DFT results

With HSE06 at r2SCAN's lattice, we obtain for Al at the Si position in sinoite (Si2N2O) (charge -1, C1 symmetry) a bond length Al-O (at the defect) of 1.715 Å.
Calculations on a surface Al atom (bonded to 3 O, and to F of the adsorbate; 0.2 Å above the adsorbate-free surface's top heavy atom; one of 2 alike) beside intact adsorbed hexafluoroacetylacetone (enol) on clean α-Al2O3(0001) surface (coverage 0.73 per nm²) with r2SCAN+rVV10 (remark: at best metastable, as a reacted form is lower; a bond of the surface opens) yield a bond length Al-O of 1.70 Å and a bond length Al-F (to the adsorbate) of 1.98 Å.
Calculations on an Al atom (in C9H23Al2O2; bonded to 2 O and C, and to O of the surface) of the adsorbed product of the step O-SiMe3* + [AlMe2(OiPr)]2 → O-Al2Me3(OiPr)2* + SiMe4 (earlier: SiMe3(NMe2) binds at O-H and loses NMe2 as HNMe2) on hydroxylated α-cristobalite SiO2(101) (single silanols, 4.9 OH/nm²) (coverage 0.61 per nm²) with r2SCAN+rVV10 (remark: the product may have lower forms) yield a bond length Al-O of 1.82 Å, a bond length Al-C of 1.95 Å, a bond length Al-O (to the surface) of 1.72 Å and a height above the adsorbate-free surface's top heavy atom of 1.4 Å.
With r2SCAN+rVV10, we obtain for an Al atom (bonded to O and 2 C, and to O of the surface) of intact adsorbed AlMe2(OiPr) on bare a-InGaZnO4 (coverage 0.86 per nm²) (remark: one small patch, and a learned potential made the glass) a bond length Al-O of 1.86 Å, a bond length Al-C of 1.96 Å, a bond length Al-O (to the surface) of 1.83 Å and a height above the adsorbate-free surface's top heavy atom of 1.1 Å.